Simulation summary

* amorphous In-Ga-Zn oxide (In:Ga:Zn = 1:1:4), In atom (bonded to 5 O; to 6 O without the defect; 2.44 Å from the defect) at an O vacancy holding one H (charge +1; as H on metal; the missing O was bonded to 1 In and 3 Zn; nearest metals Zn at 1.8 Å, Zn at 1.8 Å, Zn at 2.0 Å, In at 2.4 Å and Ga at 3.6 Å): r2SCAN (remark: not checked against measurements; a learned potential made the glass; without the cell's charged background, about 0.2 eV higher per unit of positive charge; with the core hole its sign may differ) In 1s binding energy shift in the initial-state approximation, relative to the In mean in the pristine film -0.23 eV, initial-state In 1s core-level binding energy shift relative to the same atom in the defect-free structure 0.42 eV
* a single Bi adatom at a B step (with a triangular microfacet) of Hf(0001): transition-state theory on r²SCAN+rVV10 with PBEsol's prefactor (remark: this method missed its lab check on barriers; the slab's magnetism may be an artefact) per-path rate constant for adatom hopping on the terrace at 25 °C 1.3e+10 s⁻¹, per-path rate constant for adatom hopping on the terrace at 100 °C 3.2e+10 s⁻¹
* N on O's site near the interface of amorphous Al2O3 on amorphous InGaZnO4, 0.6 Å into the amorphous InGaZnO4 from interface 2, at a site bonded to 1 Al + 1 Ga + 1 In: HSE06 (remark: one site in one model; includes a wider rearrangement of the stack; not converged with the cell's size; an unsure charge correction; its depth differs with its charge; this method missed its lab check) effective correlation energy U_eff at charge state +4 0.60 eV, effective correlation energy U_eff at charge state +3 -0.93 eV
* aqueous deprotonation step [TeO(H3SiO4)(OH)4]⁻ → [TeO2(H3SiO4)(OH)3]²⁻ + H⁺, ligand, in any protonation state: silicate: DLPNO-CCSD(T)/CBS//B3LYP-D4 plus ωB97M-V/SMD solvation with no outer waters and a literature proton hydration energy (remark: the same calculation in ωB97M-V/SMD missed its lab check; the method's mean absolute error on like measurements is 4.4 log units) acid dissociation constant (pKa) at 25 °C 15.3
* antipolar orthorhombic (Pbca) ZrO2 with La on 6.25% of the cation sites and Mo on 3.12% of the cation sites, stress-free, one quasi-random Zr29La2MoO64 cell: HSE06 on r²SCAN+rVV10 geometries (remark: not checked against measurements) energy above the polar orthorhombic phase (Pca2_1) -3.9 meV per formula unit
* OH-terminated α-cristobalite SiO2(101) bearing 4.9 single Si–OH groups per square nanometer, C atom (in a molecule with no bond to the surface; bonded to H, 2 C and Ir; C-C 1.43 to 1.52 Å, C-Ir 2.12 Å; one of 4 alike) of intact adsorbed (1,5-cyclooctadiene)(ethylcyclopentadienyl)iridium, coverage 0.61 per nm²: HSE06 ΔSCF on r²SCAN+rVV10 geometries (remark: its lab check passed, but had no case like this) BE(C 1s) relative to E_vac of the surface prior to adsorption (single-line experimental calibration) 289.53 eV
* gallium zinc oxide (amorphous, 1 Ga per 2 Zn), Zn atom (bonded to 5 O; 4.00 Å from the defect) at interstitial H (charge -1; as H on metal; nearest metals Zn at 1.6 Å, Zn at 1.7 Å, Ga at 2.5 Å, Zn at 2.9 Å and Zn at 2.9 Å): r2SCAN (remark: such values missed their lab check; a learned potential made the glass; usually not the lowest form at this charge; includes a lasting rearrangement of the glass; the sign means little, as η is near 1) QCC C_Q for Zn-67 30.5 MHz, quadrupolar asymmetry parameter ηQ 0.94
* 3C-SiC (F-43m), interstitial N, 3C polytype, charge 0, C2v symmetry, local vibrational mode: the 3rd highest of 4: r2SCAN KE(defect N)/KE(mode) 0.72, fraction of the mode's kinetic energy on a Si atom 1.69 Å from the defect's N atom (larger fraction of 2 such atoms) 0.10, lesser of the fractional contributions to the mode kinetic energy from the 2 Si neighbours 1.69 Å away from the N of the defect 0.09, fraction of the mode's kinetic energy on a C atom 1.39 Å from the defect's N atom 0.02, displacement angle θ relative to ⟨110⟩ (defect N) 1 deg
* Ge_i in amorphous Ta40W35Si25, relaxed from the largest voids, mean over sites: r2SCAN (remark: a learned potential made the glass) Bader charge of Ge at the saddle point of the lowest-barrier hop -0.86 e, volume enclosed by the zero-flux surfaces around Ge at the lowest-barrier hop's saddle point 16.6 Å^3, magnetic moment of Ge at the saddle point of the lowest-barrier hop 0 μB, shortest interatomic distance to Ge at the saddle point of the minimum-barrier jump 2.38 Å
* hydroxylated α-Al2O3 (0001) with a bridging OH density of 15.3 nm⁻², reaction O-AlMeCl* + N2O → O-AlCl(OMe)* + N2 (oxidant's insertion; following O-H* + AlMe2Cl → O-AlMeCl* + CH4; the grafted Al is bonded to one O and two OH of the surface), 1.37 nm² cell: transition-state theory on rev-vdW-DF2//r²SCAN+rVV10 (remark: not checked against measurements) log10 reaction rate (s⁻¹ per free site, from the gas, 1 Torr, 100 °C) -13.5, log10 reaction rate (s⁻¹ per free site, from the gas, 1 Torr, 200 °C) -10.2, log10 reaction rate (s⁻¹ per free site, from the gas, 1 Torr, 300 °C) -8.0, log10 reaction rate (s⁻¹ per free site, from the gas, 1 Torr, 400 °C) -6.5, base-10 log of the elementary-step rate constant, in s⁻¹, from the adsorbed initial state at 100 °C -7.7, base-10 log of the elementary-step rate constant, in s⁻¹, from the adsorbed initial state at 200 °C -3.6
* hexagonal La2O3 (P-3m1), Si on La's site next to interstitial O, charge +2, spin 1/2, about Cs symmetry, nucleus: La with 7 O at 2.33 to 2.69 Å, 3.55 Å from the atom with the most spin: DD-PBE0 on HSE06 geometries (remark: the isotropic part lacks core polarization) A_iso(¹³⁹La) 23.5 MHz, b(¹³⁹La) (A∥ = a_iso + 2b) 11.1 MHz
* amorphous In-Ga-Zn oxide (In:Ga:Zn = 2:3:1), O atom (bonded to 2 In and 1 Ga; 3.22 Å from the defect) at an O vacancy (charge 0; the missing O was bonded to 1 In and 2 Ga; nearest metals Ga at 1.5 Å, In at 1.9 Å, Ga at 2.4 Å, Ga at 3.3 Å and Ga at 3.7 Å): LAK on r²SCAN geometries (remark: such values missed their lab check; a learned potential made the glass) ¹⁷O NMR quadrupolar coupling parameter C_Q 4.57 MHz
* beta-gallium sesquioxide (C2/m), Ti substitutional on Ga (Ti_Ga), on the Ga site with 6 O neighbours at a mean 2.00 Å, net spin 0 μB at charge +1 and 1 μB at charge 0: r²SCAN + one-dimensional multiphonon theory with HSE06 coupling (remark: from an extrapolated curve; other routes probably dominate; such values missed their lab check badly, and real capture can be far faster) direct MPE electron capture cross section at 300 K (initial charge +1) 4.2e-18 cm²
* a free-standing (111) film of 6 cation layers cut from monoclinic (P21/c) ZrO2, bare, doped with 2 Al for Zr and 1 O vacancy per 49 Å² cell, dopants in the outermost cation layer: one-shot HSE06 on r²SCAN+rVV10 orbitals and geometries (remark: not checked against measurements; the k-mesh can miss a band edge) ionisation energy at the face closer to the dopants 8.08 eV, ionisation energy of the far face 7.81 eV, χ (dopant-side surface) 2.76 eV, electron affinity χ on the far side of the film 2.48 eV, theoretical energy gap (counting any surface states) 5.33 eV
* the gas-phase reaction TaCl5(NCMe) → TaCl5 + MeCN, NCMe: acetonitrile: a collision-limit estimate on CCSD(T)//PBE0-D3(BJ) (remark: not checked against measurements) common logarithm of an upper bound on the high-pressure-limit rate constant in s⁻¹ at 200 °C 8.7, common logarithm of an upper bound on the high-pressure-limit rate constant in s⁻¹ at 300 °C 10.3, common logarithm of an upper bound on the high-pressure-limit rate constant in s⁻¹ at 400 °C 11.3
* monoclinic HfO2 (P21/c), vacancy of O next to interstitial H, on the O site with 4 Hf neighbours at a mean 2.20 Å, net spin 0 μB at charge -1 and 1 μB at charge -2: HSE06 (remark: from an extrapolated curve; such values missed their lab check) lattice relaxation energy in charge state -2, starting from the relaxed structure of charge state -1 0.69 eV, Huang–Rhys factor on the q = -2 potential energy surface, starting from the q = -1 structure 18
* HF2⁻-induced Si-Si cleavage in water of the SiH2-SiH2 linkage in the cyclic a-Si model cluster SiH2(SiH2)5, 3 further explicit waters, etchant at 1 mol/L, associative path: r²SCAN-D4/SMD//B3LYP-D4 (remark: this method missed its lab check) Gibbs free energy of association of the separated reactants into the reactant complex at 25 °C 27.7 kJ mol⁻¹, ΔG‡(TS1) relative to separated reactants (Si–F formation + 2 H transfers, 25 °C) 65.0 kJ mol⁻¹, G_rel of the 1st intermediate (adduct, T = 25 °C, referenced to separated reactants) 55.5 kJ mol⁻¹, free energy of intermediate 2, with the bond cleaved and a new group on the centre, relative to the isolated reactants at 25 °C 90.5 kJ mol⁻¹, Gibbs free energy of TS3 (2 H transfers) relative to the separated reactants at 25 °C 95.1 kJ mol⁻¹, ΔG of the product complex vs. separated reactants (25 °C) -42.6 kJ mol⁻¹
* a-In–Ga–Zn–O with cation ratio In:Ga:Zn = 1:4:1, O atom (bonded to 1 In and 2 Ga; 2.89 Å from the defect) at interstitial H (charge -1; as H on metal; nearest metals In at 1.9 Å, In at 2.1 Å, Ga at 2.8 Å, In at 3.0 Å and Ga at 3.0 Å): LAK on r²SCAN geometries (remark: such values missed their lab check; a learned potential made the glass; usually not the lowest form at this charge) ¹⁷O NMR quadrupolar coupling parameter C_Q 4.73 MHz
* Co_i in amorphous ZrSiO4, Fermi level at mid-gap: r²SCAN+rVV10 on r²SCAN geometries (remark: not checked against measurements; a learned potential made the glass) most stable charge state 2 e
* SiO2 on InGaZnO4 (both amorphous), O atom (bonded to 1 H at 1.02 Å and 2 Ga at 1.86 to 2.02 Å; bonded to the added H; 4.2 Å into the amorphous InGaZnO4 from the interface) at a Ga vacancy with added H (charge -2; 3.0 Å into the amorphous InGaZnO4 from the interface) in a stack: HSE06 ΔSCF (remark: atoms' shifts narrowly missed their lab check; one small model of the interface; includes a wider rearrangement of the stack) O 1s core-level shift relative to the same atom in the defect-free structure -0.09 eV
* O diffusion along the Σ11 (332)[1-10] symmetric tilt grain boundary in bcc Mo: PBEsol (remark: the same calculation in r2SCAN missed its lab check) ΔE_sub of O relative to the most stable O state there 1.66 eV, energy of the O interstitial relative to the lowest-energy O configuration there 0.00 eV
* bulk BAs (F-43m) in which Te substitutes for 6.25% of the As (N_Te = 2.3×10²¹ cm⁻³), periodic array of neutral dopants, at the undoped r2SCAN lattice, no spin-orbit coupling: r2SCAN (remark: not checked against measurements) Fermi level relative to the conduction band minimum 0.439 eV
* SiO2-on-silicon system with (001) substrate orientation, Si atom (bonded to 1 S at 2.05 Å and 3 Si at 2.30 to 2.41 Å; bonded to the added S; 0.7 Å into the Si from the interface) at a Si dangling bond (backed by three Si, a model of the Pb1 centre) with added S (charge -1; at the interface) in a stack: r²SCAN ΔSCF on HSE06 geometries (remark: atoms' shifts narrowly missed their lab check; one small model of the interface; the frozen core made Si's shifts 12% too large in test molecules) Si 2p core-level shift relative to the same atom in the defect-free structure -0.66 eV
* interstitial O near the a-HfO2/a-InGaZnO4 interface, 1.6 Å into the amorphous InGaZnO4 from interface 1, bonded to 1 In + 1 O + 1 Zn at charge 0, bonded to 1 Hf + 1 In + 1 Zn at charge -2: HSE06 (remark: one site in one model) total spin magnetization in charge state -2 0.00 μB, nearest-neighbour distance of the O atom (O–Zn), q = -2 2.029 Å, IAO charge of the O atom, charge state -2 -0.95 e